{"compound": "WTiO5", "space_group": "I4mm", "system": "at 6 GPa", "method": "DFT (PBE)", "mean atomic volume [Å3/atom]": 17}
{"compound": "gamma-Ge3N4", "space_group": "Fd-3m", "method": "HSE06 hybrid DFT", "computed band gap E_g [eV]": 3.2}
{"compound": "MoW3S6Se2", "space_group": "Imm2", "system": "+1% isotropic strain within the (010) plane", "method": "PET-MAD-S 1.6+D3(BJ) (machine-learned potential)", "mean atomic volume [Å3/atom]": 19}
{"compound": "Hf2AlKO6", "space_group": "P4/mmm", "method": "SevenNet-0 (machine-learned potential)", "remark": "without LO-TO splitting", "ω_max(Γ) [cm-1]": 803}
{"compound": "Ni2LaPbS6", "space_group": "Fm-3m", "method": "revPBE", "remark": "doubtful: it includes the strain energy of another functional's geometry", "ΔE_f [eV/atom]": -0.4}
{"compound": "CdHgSTe", "space_group": "Pmm2", "system": "+2% biaxial strain in the (001) plane", "method": "MS2", "remark": "doubtful: the gap is so narrow that the bands may be crossed or inverted", "computed minimum direct band gap [eV]": 0.037}
{"compound": "ordered SnS0.8Se0.2", "space_group": "Immm", "system": "+1% isotropic strain within the (001) plane", "method": "DFT-LDA", "total energy per atom referenced to zero strain [meV per atom]": 1.730, "mean in-plane stress (negative in compression) [GPa]": 1.159}
{"compound": "Ga3As2P", "space_group": "I-4m2", "method": "DFT (PBE)", "crystal density [g/cc]": 4.752, "average nearest-neighbor distance [angstrom]": 2.443, "lattice parameter a [angstrom]": 4.008, "c lattice constant [angstrom]": 16.96, "mean bond length between the P site and its 4 nearest neighbours [angstrom]": 2.414}